Calculated properties

a Si vacancy near the interface of nitrided SiO2 on Si(110), 8.4 Å into the Si from interface 1, at a site bonded to 4 Si by HSE (remark: one site in one model; this method missed its lab check) → vertical charge transition level above the Si VBM (charge +1 → 0) 0.31 eV, relaxation energy after the vertical transition from charge +1 to 0 0.23 eV, vertical charge transition level above the Si VBM (charge 0 → +1) -0.27 eV, relaxation energy after the vertical transition from charge 0 to +1 0.35 eV, total mass-weighted displacement, +1/0 8.7 amu^½ Å
short-circuited Mo(110)/wurtzite Al$_{0.67}$Sc$_{0.33}$N(0001)/Mo(110) capacitor, 8 cation planes thick, ordered alloy with zigzag chains of the rarer cation, bcc Mo strained to fit the film, single domain, with 1/3 O added for each outermost cation at its top interface, polarized toward the top interface by LDA on r²SCAN+rVV10 geometries (remark: not checked against measurements; an interface reacted; includes any change in the interface's reconstruction) → uncorrected change in energy on oxygen uptake by the stoichiometric interface, with O$_{2}$ at 0 K as reference -4.77 eV per O added
ZnS(110) (B3 structure) with a partially dissociated H$_{2}$S layer (1:1 with surface Zn, one-third present as SH + H), band of the S-H stretch of weakly hydrogen-bonded SH bonded to three Zn (2 modes per cell), 1.2 nm² per periodic cell by rev-vdW-DF2 → intensity-weighted mean harmonic frequency 2456 cm⁻¹
gas-phase dissociative electron attachment e⁻ + CoCp(CO)(py) → Co(CO)(py)⁻ + Cp, py: pyridine by ωB97M-V//ωB97X-D3(BJ) (remark: not checked against measurements; a ground state's spin is unsure; spin-contaminated) → 0 K thermochemical limit for the reaction 2.21 eV
Be on Ta's site in amorphous Ta75Si25, mean over sites by RPBE on r²SCAN geometries (remark: not checked against measurements; a learned potential made the glass) → substitutional energy with respect to bulk beryllium and bulk tantalum 0.43 eV
cubic W (space group Im$\bar{3}$m), step kink (step edge ∥ [$\bar{1}$11]) on the (211) surface, non-reconstructed (15 5 8) vicinal slab, 8.2 Å kink separation, 10.7 Å terrace width, mean for 10-coordinate tungsten atoms counting bonds up to 3.28 Å by GGA-PBEsol → outward relaxation perpendicular to the vicinal surface relative to the bulk-terminated position -0.08 Å, average relative bond-length change Δd/d$_{bulk}$ -1.6 %, centre of the occupied d band (ε$_{d}$ − E$_{F}$) -2.52 eV
planar-constrained hexagonal h-AlN with 16.7% of the cations replaced by Zn and 16.7% by Si, Al$_{32}$Zn$_{8}$Si$_{8}$N$_{48}$ SQS supercell, one configuration, coherent with wurtzite (0001) at +2% biaxial strain by r²SCAN+rVV10 → ECN of Al 3.7, mean bond length at Al sites 1.862 Å, ECN of Zn 3.8, mean bond length at Zn sites 1.967 Å, ECN of Si 3.5, mean bond length at Si sites 1.746 Å
gaseous Cr(CO)3(N2), name: tricarbonyl(dinitrogen)chromium by ωB97M-V//ωB97X-D3(BJ) (remark: not checked against measurements) → first adiabatic ionization energy 5.89 eV
reaction 2 Co(iPr-amd)2(g) + SiHCl3(g) + H2(g) → Co2Si(s) + 3 HiPr-amd(g) + CH3CH(CH3)NCCH2(g) + CH3CN(g) + 1/2 C2H4(g) + 3 HCl(g), HiPr-amd: N,N'-diisopropylacetamidine, iPr-amd: N,N'-diisopropylacetamidinate by ωB97M(2) with measured sublimation enthalpies and rev-vdW-DF2's formation energy of the solid (remark: the same calculation in ωB97M-V missed its lab check) → reaction enthalpy at 298 K 2.51 eV
one Nb atom on free-standing monolayer 1H-WS2 with O in place of one S of the upper face by r²SCAN+rVV10 (remark: this method missed its lab check; a lower state that displaces an atom of the sheet isn't counted) → adsorption energy at the most stable site, relative to the isolated atom (positive = bound) 2.52 eV, adsorption energy at the most stable site relative to bulk Nb, negative if more stable than the bulk 4.25 eV, relative energy of the deepest site (zero: adatom on pristine sheet) -0.45 eV
bare Rh(111), reaction MoCl4* → MoCl3* + Cl* (further dissociation; following MoCl5 → MoCl4* + Cl*; the grafted Mo is bonded to three Rh of the surface), 0.99 nm² cell by RPBE//r²SCAN+rVV10 (remark: not checked against measurements; its electronic state is in doubt; r2SCAN+rVV10's magnetism here may be an artefact) → ΔE$_{rxn}$ 0.21 eV, best-site reaction energy to the product, among the sites sampled -0.34 eV
orthorhombic TiSi$_{2}$ (space group Cmcm), freestanding 1.78-nm-thick (001)-oriented thin film, decomposed using atomic-sphere projections, conduction along [100] at 300 K, film of 10 atomic planes by r²SCAN → G$_{layer}$/G$_{total}$ (ballistic, layer 1 from the top, Ti/Si) 10.5 %, G$_{layer}$/G$_{total}$ (ballistic, layer 2 from the top, Ti/Si) 10.3 %, G$_{layer}$/G$_{total}$ (ballistic, layer 3 from the top, Ti/Si) 9.6 %, G$_{layer}$/G$_{total}$ (ballistic, layer 4 from the top, Ti/Si) 10.3 %, G$_{layer}$/G$_{total}$ (ballistic, layer 5 from the top, Ti/Si) 9.3 %
amorphous SiO$_{2}$ presenting 1.4 free OH per nm², reaction Si* + WF6(g) → [1 W in Si's place, with 2 F adsorbed]* + SiF4(g) at a top Si atom (originally bonded to 4 O), 1.45 nm² slab cell by HSE06-D3(BJ)//r²SCAN+rVV10 (remark: not checked against measurements; a state may be metastable; another Si also takes a fifth neighbour, which the equation doesn't show; one patch of a glass that a learned potential made; the site is in a strained three-membered ring; the surface is metastable, as it has a lower form) → energy of reaction for the conversion -2.30 eV
Ir thermal ALD on the Ir(100) surface with Ir(acac)3 as the precursor and H$_{2}$O as the co-reactant, doses: 10 Pa for 2 s then 100 Pa for 10 s, with 5 s purges, acac: acetylacetonate by a mean-field microkinetic model on RPBE//rev-vdW-DF2 (worse than guessing on published processes) (remark: this model missed its lab check; the model has no sink for the precursor's carbon, so any that stays limits growth; saturation is unsure, as dense layers rebuild the surface; no growth of Ir; that may be false, as this functional puts deposition too far uphill) → net number of Ir atoms deposited per unit area per cycle at 100 °C 0.00 atoms/nm², net number of Ir atoms deposited per unit area per cycle at 200 °C 0.00 atoms/nm², net number of Ir atoms deposited per unit area per cycle at 300 °C 0.00 atoms/nm², net number of Ir atoms deposited per unit area per cycle at 400 °C 0.00 atoms/nm²
gas-phase protolysis Ti(N(CH3)2)3Cp + N2H4 → Ti(N(CH3)2)3(NH2NH) + CpH by PW6B95-D3(BJ)//ωB97X-D3(BJ) (remark: the same calculation in ωB97M-V missed its lab check on activation energies; part of the path wasn't followed, so the barrier may be higher) → singlet TS enthalpy relative to isolated reactants (T = 298 K) 88.0 kJ mol⁻¹
dissociation step SiH$_{3}$CH$_{3}$(a) → CH$_{3}$(a) + SiH$_{3}$(a) on the Si-terminated Mo$_{3}$Si(110) slab with extra Si preadsorbed at an areal density of 8.9 nm⁻², slab cell with a surface area of 1.35 nm² by harmonic transition-state theory on RPBE//rev-vdW-DF2 (remark: the surface itself rearranges) → log10(k$_{rev}$/s⁻¹) at 300 °C, per site at unit coverages -11.3, base-10 logarithm of the reactive sticking coefficient at 300 °C -20.5